First-principles data

Calculations on As on P's site at the antiphase boundary on (110) in GaP (F-43m, #216) (boundary with a lateral offset from the ideal structure, 0 charge state, energy at its bulk site set to zero) with HSE06 on r²SCAN geometries (VASP) (remark: not checked against measurements; the reference site may not be converged) yield a site energy (1.0 Å from the fault's middle, beside 1 P and 3 Ga) of 0.023 eV, a site energy (2.9 Å from the fault's middle, beside 4 Ga) of 0.033 eV and a site energy (4.8 Å from the fault's middle, beside 4 Ga) of -0.008 eV.
Calculations on P on Al's site at the intrinsic stacking fault on (111) in Al (Fm-3m, #225) (relative to the bulk site) with PBEsol on rescaled r²SCAN geometries (VASP) (remark: not checked against measurements) yield a site energy (1.2 Å from the fault's middle, in hexagonal stacking) of -0.086 eV and a site energy (3.5 Å from the fault's middle, in cubic stacking) of -0.025 eV.
Calculations on Bi on As's site at the extrinsic stacking fault on (111) in AsGa (F-43m, #216) (0 charge state, referenced to the corresponding site in the bulk) with HSE06 on r²SCAN geometries (VASP) (remark: not checked against measurements) yield a site energy (1.2 Å from the fault's middle towards the cation face, in cubic stacking) of -0.004 eV and a site energy (2.0 Å from the fault's middle towards the anion face, in hexagonal stacking) of -0.026 eV.
Calculations on Te on Au's site at the intrinsic stacking fault on (111) in Au (Fm-3m) (relative to its site in the bulk) with PBEsol on rescaled r²SCAN geometries (VASP) (remark: not checked against measurements) yield a site energy (1.2 Å from the fault's middle, in hexagonal stacking) of -0.147 eV and a site energy (3.6 Å from the fault's middle, in cubic stacking) of -0.072 eV.
With PBEsol on rescaled r²SCAN geometries (VASP), we obtain for Sb on Ge's site at the coherent twin boundary on (111) in Ge (Fd-3m, #227) (+1 charge state, referenced to the corresponding site in the bulk) (remark: not checked against measurements) a site energy (1.2 Å from the fault's middle, in hexagonal stacking) of -0.053 eV and a site energy (2.1 Å from the fault's middle, in cubic stacking) of -0.028 eV.
Calculations on the solute Ag on the (0001) surface of Ru (P63/mmc, #194) (B ledge (close-packed, triangular-microfacet riser) in an alternating A/B step train on the (01-19) vicinal plane, not reconstructed, 10.5 Å mean terrace width, one Ag for each 8.1 Å of ledge, vs. Ag occupying an outermost-layer Ru lattice site in the middle of the terrace) with RPBE on rescaled PBEsol geometries (remark: not checked against measurements; a single point with large forces left, so relaxing it would change the energy) yield a site energy (in place of a step-edge Ru atom) of -0.31 eV, a site energy (in place of a top-layer Ru atom at the step's foot) of 1.18 eV, a site energy (attached to the step as an adatom, with the extra Ru atom at the bulk's energy) of -0.40 eV and a site energy (as an adatom on the terrace, with the extra Ru atom at the bulk's energy) of -0.11 eV.
With r²SCAN (VASP), we obtain for Ca on Ga's site at the antiphase boundary on (110) in GaSb (F-43m, #216) (-1 charge state, referenced to the corresponding site in the bulk) (remark: not checked against measurements; at some site the defect moved away as it relaxed) a site energy (1.0 Å from the fault's middle, beside 1 Ga and 3 Sb) of 0.500 eV, a site energy (3.3 Å from the fault's middle, beside 4 Sb) of -0.068 eV and a site energy (5.4 Å from the fault's middle, beside 4 Sb) of 0.016 eV.
Calculations on Pb on Si's site at the single Shockley stacking fault (3,1) on (0001) in CSi (P63mc, #186) (4H crystal, Zhdanov numbers ordered toward the Si face, Q = 0, vs. the same defect on a hexagonal bulk site) with r²SCAN (VASP) (remark: not checked against measurements) yield a site energy (0.9 Å from the fault's middle towards the anion face, in cubic stacking) of 0.056 eV, a site energy (1.6 Å from the fault's middle towards the cation face, in hexagonal stacking) of 0.001 eV, a site energy (3.5 Å from the fault's middle towards the anion face, in cubic stacking) of 0.084 eV, a site energy (4.1 Å from the fault's middle towards the cation face, in hexagonal stacking) of 0.028 eV and a site energy (13.5 Å from the fault's middle towards the anion face, in cubic stacking) of 0.092 eV.
Calculations on C on In's site at the coherent twin boundary on (111) in InP (F-43m, #216) (rotation twin, charge state +1, relative to the same bulk site on the lower-energy side of the polar boundary) with HSE06 on r²SCAN geometries (VASP) (remark: not checked against measurements; uncertain by about 0.005 eV from the potential step across the fault) yield a site energy (1.3 Å from the fault's middle towards the anion face, in hexagonal stacking) of 0.043 eV and a site energy (2.1 Å from the fault's middle towards the cation face, in cubic stacking) of -0.035 eV.
Calculations on W on Al's site at the antiphase boundary on (111) in Al3Sc (Pm-3m, #221) (displacement vector 1/2[1-10], relative to its bulk site) with PBEsol on rescaled r²SCAN geometries (VASP) (remark: not checked against measurements) yield a site energy (1.1 Å from the fault's middle, beside 8 Al and 4 Sc) of -0.044 eV and a site energy (1.1 Å from the fault's middle, beside 9 Al and 3 Sc) of -0.913 eV.
With PBEsol on rescaled r²SCAN geometries (VASP), we obtain for Se on Si's site at the coherent twin boundary on (111) in Si (Fd-3m, #227) (0 charge state, referenced to the corresponding site in the bulk) (remark: not checked against measurements) a site energy (1.2 Å from the fault's middle, in hexagonal stacking) of 0.025 eV and a site energy (2.0 Å from the fault's middle, in cubic stacking) of -0.124 eV.
Calculations on Ir on Ag's site at the intrinsic stacking fault on (111) in Ag (Fm-3m, #225) (relative to the bulk site) with r²SCAN (VASP) (remark: not checked against measurements) yield a site energy (1.2 Å from the fault's middle, in hexagonal stacking) of 0.043 eV, a site energy (3.6 Å from the fault's middle, in cubic stacking) of 0.018 eV, a site energy (5.9 Å from the fault's middle, in cubic stacking) of 0.000 eV and a site energy (10.7 Å from the fault's middle, in cubic stacking) of 0.000 eV.
Calculations on B on Al's site at the intrinsic stacking fault on (111) in AlSb (F-43m, #216) (0 charge state, referenced to the corresponding site in the bulk) with HSE06 on r²SCAN geometries (VASP) (remark: not checked against measurements) yield a site energy (0.5 Å from the fault's middle towards the cation face, in hexagonal stacking) of 0.027 eV, a site energy (3.1 Å from the fault's middle towards the anion face, in hexagonal stacking) of 0.041 eV and a site energy (4.0 Å from the fault's middle towards the cation face, in cubic stacking) of -0.007 eV.
With HSE06 on r²SCAN geometries (VASP), we obtain for C on In's site at the intrinsic stacking fault on (111) in InSb (F-43m, #216) (+1 charge state, referenced to the corresponding bulk site on the energetically favored side of the polar fault) (remark: not checked against measurements; the reference site may not be converged; uncertain by about 0.005 eV from the potential step across the fault) a site energy (0.5 Å from the fault's middle towards the cation face, in hexagonal stacking) of -0.006 eV, a site energy (3.3 Å from the fault's middle towards the anion face, in hexagonal stacking) of 0.051 eV and a site energy (4.3 Å from the fault's middle towards the cation face, in cubic stacking) of -0.011 eV.
With RPBE on rescaled PBEsol geometries, we obtain for the solute Al on the (100) surface of Cu (Fm-3m, #225) (unreconstructed vicinal (9 -1 1) surface, steps along [011], terrace width 11.4 Å, one Al per 7.6 Å of step length, relative to Al substituting for a surface-layer Cu atom at the terrace center) (remark: not checked against measurements) a site energy (in place of a step-edge Cu atom) of 0.06 eV, a site energy (in place of a top-layer Cu atom at the step's foot) of -0.10 eV, a site energy (attached to the step as an adatom, with the extra Cu atom at the bulk's energy) of 0.39 eV and a site energy (as an adatom on the terrace, with the extra Cu atom at the bulk's energy) of 0.84 eV.
Calculations on interstitial Na at the intrinsic stacking fault on (111) in AlP (F-43m, #216) (net charge +1, measured from its minimum-energy bulk position on whichever side of the polar fault is lower in energy) with HSE06 on r²SCAN geometries (VASP) (remark: not checked against measurements; uncertain by about 0.005 eV from the potential step across the fault) yield a site energy (1.5 Å from the fault's middle towards the cation face, beside 3 P and 3 Al) of -0.592 eV.
With PBEsol on rescaled r²SCAN geometries (VASP), we obtain for Tl on B's site at the coherent twin boundary on (111) in AsB (F-43m, #216) (rotation twin, charge state 0, relative to the same site in the bulk) (remark: not checked against measurements) a site energy (1.1 Å from the fault's middle towards the anion face, in hexagonal stacking) of -0.181 eV and a site energy (1.7 Å from the fault's middle towards the cation face, in cubic stacking) of -0.111 eV.